Simulation summary

antipolar o-HfO₂ (Pbca) with Ce substituted at 25% of the cation sites, fully relaxed Hf₂₄Ce₈O₆₄ supercell, one special quasi-random structure / HSE06 on r²SCAN+rVV10 geometries (remark: not checked against measurements) / relative energy (polar Pca2_1 phase = 0) 2.9 meV per formula unit
tetragonal (P42/nmc) ZrO₂ co-doped with 12.5 at.% In and 12.5 at.% Nb (cation basis), fully relaxed Zr₂₄In₄Nb₄O₆₄ supercell, one special quasi-random structure / DFT (PBEsol) (remark: the same calculation in r2SCAN+rVV10 missed its lab check) / relative energy (polar Pca2_1 phase = 0) 20.5 meV per formula unit
Sn-doped t-HfO₂ (P42/nmc, 12.5% Sn on cation sites), fully relaxed Hf₂₈Sn₄O₆₄ supercell, one special quasi-random structure / r²SCAN+rVV10 (remark: this method missed its lab check; the tetragonal cell is distorted, and is tetragonal only on average) / relative energy (polar Pca2_1 phase = 0) 62.6 meV per formula unit
O-deficient Ge-doped monoclinic Hf₀.₅Zr₀.₅O₂ (P21/c), 6.25% of cations replaced by Ge and 3.12% of O sites vacant without charge compensation, fully relaxed Hf₁₅Zr₁₅Ge₂O₆₂ supercell, one special quasi-random structure / r2SCAN meta-GGA (remark: not checked against measurements) / relative energy (polar Pca2_1 phase = 0) -31.6 meV per formula unit
ZrO₂ in the monoclinic P21/c phase with Ce on 6.25% of cation sites, the dopants occupying adjacent cation planes in turn, planes perpendicular to the polar-phase b axis, no applied stress or strain, modeled with a Zr₃₀Ce₂O₆₄ cell / HSE06 on r²SCAN+rVV10 geometries (remark: not checked against measurements) / relative energy (polar Pca2_1 phase = 0) -49.1 meV per formula unit
monoclinic (P21/c) HfO2 with Zr on 50% of the cation sites, with the dopants filling adjacent cation planes in turn, normal to the polar phase's b axis, stress-free, Hf16Zr16O64 cell / r²SCAN+rVV10 (remark: not checked against measurements) / relative energy (polar Pca2_1 phase = 0) -38.4 meV per formula unit
Fe-doped antipolar orthorhombic Pbca Hf₀.₅Zr₀.₅O₂ with 12.5% Fe on the cation sites and 3.12% charge-compensating O vacancies on the O sites, fully relaxed Hf₁₄Zr₁₄Fe₄O₆₂ supercell, one special quasi-random structure / HSE06 on r²SCAN+rVV10 geometries (remark: not checked against measurements) / relative energy (polar Pca2_1 phase = 0) 11.8 meV per formula unit
antipolar orthorhombic (Pbca) ZrO₂ co-doped with 6.25 cat.% Y and 6.25 cat.% Nb, fully relaxed Zr₂₈Y₂Nb₂O₆₄ supercell, one special quasi-random structure / DFT-LDA (remark: not checked against measurements) / relative energy (polar Pca2_1 phase = 0) -12.6 meV per formula unit